Si: silicon with 1 C, 2 O and 1 H added, and 1 Si removed, structure 3b3952 by PBEsol -> energy change from the start -1.61 eV